Compound  Space group  Case  Theory  Result  measured
Y4RhPt3  Pmm2  (001) surface, ending in Y over Pt and, on the other side, ending in Y over Rh  r²SCAN  avg. surface energy γ_s 1.11 J m-2; directionally averaged mean tensile surface stress f 1.8 N/m  -
A15 trichromium silicide  -  (110)-oriented surface, Si termination above Cr  r²SCAN  E_vac − E_F 4.8 eV  Cr3Si (phase not stated): work function = 3.23 eV (1400 K, thermionic emission)